DFT results

aqueous species Sb(H3SiO4)(OH)5⁻, octahedral, singlet, ligand bound by 1 O, protonated at O ×3; ligand, in any protonation state: silicate
functional: B3LYP-D4/C-PCM with no outer waters
highest harmonic vibrational frequency: 3816 cm^-1

CCHCHCHCHC on the Al/Ru-terminated (110) surface of RuAl
functional: RPBE//rev-vdW-DF2
remark: the same calculation in rev-vdW-DF2 missed its lab check
reaction energy of formation from gaseous CH4 and gaseous H2: 7.81 eV